## pseudomorphic Co overlayer on Al(111), 3-monolayer film
r2SCAN+rVV10 results
work function: 4.23 eV
shortest distance from the first layer to substrate Al: 2.50 Å
magnitude of the top layer's Hirshfeld spin moment per atom: 2.06 μB
top layer's d-band centre relative to the Fermi level: -1.93 eV

## TiN (space group Fm-3m, cubic), vacancies created by randomly removing N atoms, c = 5.8/100 per lattice site, or 12% relative to N sites only
GGA-PBEsol results
shortest distance from N to the nearest N: 2.94 Å
shortest distance from N to the nearest Ti: 2.00 Å
shortest distance from Ti to the nearest Ti: 2.82 Å

## GeSi3 (space group P-4m2, tetragonal), F_Ge, alloy with an ordered atomic arrangement
r2SCAN with HSE06 band edges results
remark: unreliable, as a larger cell changes the relaxation energy greatly; this method missed its lab check on levels
mean phonon energy (electron capture at charge +1): 36 meV

## amorphous In-Ga-O with In:Ga = 1:2, O atom (of a hydroxyl; neighbours Ga at 1.95 Å (which has 5 O), In at 2.29 Å (5 O); H at 0.972 Å; 0.97 Å from the defect) at interstitial H (charge -1; as a hydroxyl; nearest metals Ga at 2.4 Å, In at 2.5 Å, In at 2.8 Å, Ga at 2.9 Å and Ga at 3.0 Å)
r²SCAN results
remark: not checked against measurements; a learned potential made the glass; it may ionize in a larger cell; metals trap two of the electrons, and in HSE06 such forms are almost never as stable as charge +1; without the cell's charged background, about 0.2 eV higher per unit of positive charge; with the core hole its sign may differ
initial-state O 1s binding-energy shift (relative to its element's mean in the defect-free film): 0.58 eV
initial-state O 1s binding-energy shift (relative to the same atom without the defect): 0.70 eV

## RhCl(CO)2* + Si* -> Rh(CO)2* + SiCl* on Rh (111)
rev-vdW-DF2 results
remark: this method puts whole depositions too far uphill
reaction energy (each species adsorbed separately): -0.30 eV

## alpha-quartz SiO2 (space group P3221), P on Si's site next to interstitial O, in its lowest form at each charge
r²SCAN results
remark: not checked against measurements
relaxation volume (charge -1, Fermi level at the valence band top): 19.3 Å³
relaxation volume (charge -1, Fermi level at the conduction band bottom): 4.4 Å³
slope of the formation energy with tensile biaxial strain in the (001) plane (charge -1, Fermi level at the valence band top): -150 meV/%
slope of the formation energy with tensile strain under uniaxial stress along [100] (charge -1, Fermi level at the valence band top, minimum over orientations): -75 meV/%
slope of the formation energy with tensile strain under uniaxial stress along [100] (charge -1, Fermi level at the valence band top, maximum over orientations): -54 meV/%

## bulk solid MnCl2 (space group R-3m), etch reaction MnCl2(s) + pyridine(g) → MnCl2(py)(g) (py = pyridine)
r2SCAN+rVV10 results
overall reaction energy per atom removed: 1.02 eV

## isolated neutral Sn–Os diatomic system, most stable electronic state found, E = 0 for the dissociated atoms
scalar-relativistic MP2 results
remark: not checked against measurements
interaction energy (1 Å apart): 295.7 eV

## MgO (space group Fm-3m), B on Mg's site, neutral, 1 unpaired electron, B relaxed off the site
GGA-PBEsol results
on-site force constant of B (softest direction): 16.3 eV/Å²
on-site force constant of B (intermediate direction): 18.0 eV/Å²
on-site force constant of B (stiffest direction): 18.0 eV/Å²

## InGaZnO4 in a low-density amorphous state at 5.24 g/cm³, O atom (neighbours Zn at 1.90 Å (which has 3 O), Ga at 1.96 Å (5 O), In at 2.23 Å (5 O), In at 2.49 Å (5 O); 3.26 Å from the defect) at an O vacancy (charge +2; the missing O was bonded to 1 Ga and 2 Zn; nearest metals Zn at 2.1 Å, Zn at 3.1 Å, Zn at 3.3 Å, Zn at 3.4 Å and In at 3.4 Å)
r²SCAN results
remark: not checked against measurements; a learned potential made the glass; includes a lasting rearrangement of the glass; without the cell's charged background, about 0.2 eV higher per unit of positive charge; with the core hole its sign may differ
initial-state O 1s binding-energy shift (relative to its element's mean in the defect-free film): 0.58 eV
initial-state O 1s binding-energy shift (relative to the same atom without the defect): 1.15 eV

## bare RuAl(110) surface, Cl atom (bonded to Al and 2 Ru of the surface) of reacted AlMe2Cl (split into C2H6Al (on Ru) and Cl (on Al and Ru)), surface coverage 1.00 nm⁻²
PBEsol ΔSCF on r2SCAN+rVV10 geometries results
remark: its lab check passed, but had no case like this; other products may be lower
core-level Cl 2p3/2 binding energy (from the Fermi level, calibrated to one measured line): 198.97 eV

## isolated neutral Ca–La diatomic system, most stable electronic state found, E = 0 for the dissociated atoms
scalar-relativistic CCSD(T) results
remark: not checked against measurements
interaction energy (0.9 Å apart): 269.7 eV
interaction energy (1 Å apart): 183.9 eV
interaction energy (1.1 Å apart): 123.4 eV
interaction energy (1.2 Å apart): 84.88 eV
interaction energy (1.3 Å apart): 59.48 eV
interaction energy (1.4 Å apart): 42.57 eV

## silyl-transfer reaction SiCl(CH3)3 + Si2H6 → CH3Si(CH3)2SiH3 + SiH3Cl in the gas phase
ωB97M-V//ωB97X-D3(BJ) results
remark: not checked against measurements
activation enthalpy at 298 K (from separated reactants, singlet path): 260.0 kJ/mol

## bare ruthenium(0001), trimethoxy(propyl)silane adsorbed, 1.01 nm² supercell
r2SCAN+rVV10 results
change in the cell's dipole moment on adsorption (positive if its positive end points outward): 0.88 e Å
change in work function on adsorption: -1.59 eV
zero-point correction to the adsorption energy: 0.01 eV
harmonic entropy of adsorption (250 °C, 1 bar): -233 J/(mol K)

## second transition state in the aqueous cleavage of the B-O bond of [B(OH)3-OSiH3]⁻ (a cluster model of borosilicate glass) by OH⁻, 3 further explicit waters, etchant at 1 mol/L, dissociative path; at this point: B-O forms
ωB97M-V/SMD//B3LYP-D4 results
remark: continuum solvation is poor at so high a charge
intrinsic atomic orbital charge on the central B: 0.90 e
intrinsic atomic orbital charge on the leaving O: -1.05 e
B-O Wiberg bond order (forming bond): 0.21

## Ti-doped monoclinic HfO2 (P21/c) with 6.25% of cation sites substituted, coherent with the (111) plane of the polar phase at +2% biaxial strain, in its own most stable orientation, one SQS supercell (Hf30Ti2O64)
r2SCAN+rVV10 results
remark: not checked against measurements
energy relative to the polar Pca21 film: -14.3 meV per formula unit

## unsupported 8-cation-layer (011) slab cleaved from ferroelectric o-HfO2 (Pca21), polar axis [001], H2O-covered surfaces (2 H2O/37 Å² each)
r2SCAN+rVV10 results
remark: not checked against measurements
spacing between cation layers 7 and 8 (counted from the polarization's positive face): 1.631 Å

## γ-InSe, Al_i
HSE results
remark: the guest may have taken a host atom's site; this charge state isn't settled
distance from the Al atom to its nearest neighbour, Se (charge +2): 2.41 Å

## Si-doped o-HfO2 (Pca2₁) at 6.25% of the cation sites, with the dopants layered in successive adjacent cation planes perpendicular to b, stress-free Hf30Si2O64 cell, monodomain, 1 = long axis, 3 = polarization direction with fluorite as the nonpolar reference
HSE results
remark: not checked against measurements; the polar phase is strongly distorted; linear only in small strains
piezoelectric constant e33: -1.28 C/m²
piezoelectric constant e31: -1.95 C/m²
piezoelectric constant e32: -0.73 C/m²
piezoelectric constant e15: -0.22 C/m²
piezoelectric constant e24: 0.91 C/m²

## Ir(111) slab with a p(2×2) array of O adatoms in threefold fcc positions (¼ monolayer), surface Ir atom (bonded to H and 9 Ir; 1.2 Å below the adsorbate-free surface's top heavy atom; one of 3 alike) beside intact adsorbed AlEt3, surface coverage 0.98 nm⁻²
PBEsol ΔSCF on r2SCAN+rVV10 geometries results
remark: its lab check passed, but had no case like this; at best metastable, as a reacted form is lower
core-level Ir 4f7/2 binding energy (from the Fermi level, calibrated to one measured line): 60.28 eV
core-level Ir 4f7/2 binding-energy shift (relative to the substrate's own line): -0.53 eV

## pristine (001) facet of monoclinic-phase WO3, ordered monolayer of the carboxylic acid C19H38O2 (R-COOH → RCOO* + H*, R = octadecyl, H* on a surface anion)
r2SCAN+rVV10 on rev-vdW-DF2 geometries results
remark: this kind of calculation missed its lab check; at one density or more, protons moved, so the layer isn't quite the equation's product
packing density with the lowest energy per molecule (out of 1.84 and 3.69): 3.69 molecules/nm²

## HfN (space group Fm-3m), Pt migration by the vacancy mechanism, on Hf's site, paired with a vacancy of Hf, rich limits set by the pure elements or spontaneous vacancies, ignoring other compounds
r²SCAN results
remark: this method missed its lab check; diffusion in real samples may be far faster
activation energy of diffusion with equilibrium vacancies (Hf-rich): 3.83 eV
activation energy of diffusion with equilibrium vacancies (N-rich): 2.95 eV

## amorphous HfO2 on monolayer WS2, model's 2 O atoms bonded to three Hf and one H in the amorphous HfO2 in a stack
PBEsol on HSE06+D3(BJ) geometries results
remark: atoms' shifts narrowly missed their lab check; one small model of the interface
mean initial-state O 1s binding-energy shift (relative to the mean line inside the amorphous HfO2): 0.81 eV
lowest initial-state O 1s binding-energy shift (relative to the mean line inside the amorphous HfO2): 0.53 eV
highest initial-state O 1s binding-energy shift (relative to the mean line inside the amorphous HfO2): 1.09 eV

## gas-phase reaction InHEt2 → InEt2 + H
ωB97M-V//PBE0-D3(BJ) results
remark: not checked against measurements
bond dissociation enthalpy at 298 K: 298.7 kJ/mol
Gibbs energy of reaction at 298 K and 1 bar: 264 kJ/mol
Gibbs energy of reaction at 500 K and 1 bar: 240 kJ/mol
Gibbs energy of reaction at 700 K and 1 bar: 216 kJ/mol